## thermal ALD of Mo on Mo(111) from Mo((CH3)3CN)2(N(CH3)2)2, then N2H4, doses: 10 Pa for 2 s then 100 Pa for 10 s, with 5 s purges
a mean-field microkinetic model on rev-vdW-DF2 (worse than guessing on published processes) results
remark: this model missed its lab check; the model has no sink for the precursor's carbon, so any that stays limits growth; saturation is unsure, as dense layers rebuild the surface; no growth of Mo, with solid C favoured; that may be false, as this functional puts deposition too far uphill
net Mo GPC at 100 °C: 0.00 atoms/nm²
net Mo GPC at 200 °C: 0.00 atoms/nm²

## thermal ALD of MoSi2 on Si-terminated tetragonal MoSi2(112) from MoO2Br2, then Si3H8, doses: 10 Pa for 2 s then 100 Pa for 10 s, with 5 s purges
a mean-field microkinetic model on RPBE//rev-vdW-DF2 (worse than guessing on published processes) results
remark: this model missed its lab check; some by-products' volatility is assumed; saturation is unsure, as dense layers rebuild the surface; no growth of MoSi2, with solid SiO2 favoured; that may be false, as this functional puts deposition too far uphill; not yet steady
net Mo GPC at 100 °C: 0.011 atoms/nm²
net Si GPC at 100 °C: -0.0068 atoms/nm²
net Mo GPC at 200 °C: 0.00 atoms/nm²
net Si GPC at 200 °C: 0.00 atoms/nm²

## thermal ALD of Mo3Si on Si-terminated Mo3Si(110) from MoCl5, then Si2H6, doses: 10 Pa for 2 s then 100 Pa for 10 s, with 5 s purges
a mean-field microkinetic model on optB88-vdW//rev-vdW-DF2 (worse than guessing on published processes) results
remark: this model missed its lab check; some by-products' volatility is assumed; self-limited growth, off the film's composition; the amount may depend on the film's assumed reach
net Mo GPC at 300 °C: 2.2 atoms/nm²
net Si GPC at 300 °C: 4.3 atoms/nm²